According to DD-r²SCANH, YDyO$_3$ (No. 5) (remark: 4f levels left out) has a bandgap difference (lowest direct − fundamental, DD-r2SCANH) of 0.04 eV.
At the DD-r²SCANH with spin-orbit coupling level, cadmium pyrophosphate (No. 2) shows a bandgap difference (lowest direct − fundamental, DD-r2SCANH) of 0.38 eV.
According to DD-r²SCANH with spin-orbit coupling, Bi$_2$GeO$_5$ (No. 36) has a bandgap difference (lowest direct − fundamental, DD-r2SCANH) of 0.24 eV.
According to DD-r²SCANH with spin-orbit coupling, CsLaZnTe3 (Cmcm) has a bandgap difference (lowest direct − fundamental, DD-r2SCANH) of 0.03 eV.
At the DD-r²SCANH with spin-orbit coupling level, Mg4Te3S (Pmm2) shows a bandgap difference (lowest direct − fundamental, DD-r2SCANH) of 0.00 eV.
At the DD-r²SCANH with spin-orbit coupling level, Ga$_2$Ag$_2$Te$_3$Se (No. 5) shows a bandgap difference (lowest direct − fundamental, DD-r2SCANH) of 0.00 eV.
According to DD-r²SCANH with spin-orbit coupling, SrCa(O2)2 (C2) has a bandgap difference (lowest direct − fundamental, DD-r2SCANH) of 0.54 eV.
According to DD-r²SCANH with spin-orbit coupling, Zr3GeO8 (I-42m) has a bandgap difference (lowest direct − fundamental, DD-r2SCANH) of 0.19 eV.
At the DD-r²SCANH with spin-orbit coupling level, TlLuTe2 (R-3m) shows a bandgap difference (lowest direct − fundamental, DD-r2SCANH) of 0.98 eV.
According to DD-r²SCANH with spin-orbit coupling, scheelite-type hafnium silicate (No. 88) has a bandgap difference (lowest direct − fundamental, DD-r2SCANH) of 0.15 eV.
According to DD-r²SCANH with spin-orbit coupling, wolframite-type indium niobate has a bandgap difference (lowest direct − fundamental, DD-r2SCANH) of 0.13 eV.
According to DD-r²SCANH with spin-orbit coupling, chalcopyrite silver gallium selenide has a bandgap difference (lowest direct − fundamental, DD-r2SCANH) of 0.00 eV.
At the DD-r²SCANH with spin-orbit coupling level, SnSeS (No. 14) shows a bandgap difference (lowest direct − fundamental, DD-r2SCANH) of 0.00 eV.
At the DD-r²SCANH with spin-orbit coupling level, ScTl$_3$Se$_3$ (No. 11) shows a bandgap difference (lowest direct − fundamental, DD-r2SCANH) of 0.75 eV.
According to DD-r²SCANH with spin-orbit coupling, potassium tetraselenoantimonate (No. 161) has a bandgap difference (lowest direct − fundamental, DD-r2SCANH) of 0.00 eV.
According to DD-r²SCANH with spin-orbit coupling, Nb$_2$Ca$_4$O$_9$ (No. 165) has a bandgap difference (lowest direct − fundamental, DD-r2SCANH) of 0.03 eV.